DFT results

[HSE06] Ta8Rh, (110) thin film, approximately 14 Å thick: mean density of states in a window of roughly ±0.2 eV centred on EF = 0.697 states/eV per atom
[MGGAC] PdZrAs2, (100) thin film, ca. 8 Å thick, in the ordered crystal's own setting, outermost Pd sites occupied by Pt: mean density of states in a window of roughly ±0.2 eV centred on EF = 0.616 states/eV per atom